DFT results

## V_O defect in the interface region of a-HfO₂ on a-In₂O₃, 2.0 Å into the a-HfO₂ from interface 1
HISS results
remark: one site in one model; one charge is only metastable; includes a wider rearrangement of the stack; a lower structure may be missing; the same calculation in HSE06 missed its lab check
transition level above valence band of amorphous In2O3 (+2/0): 4.00 eV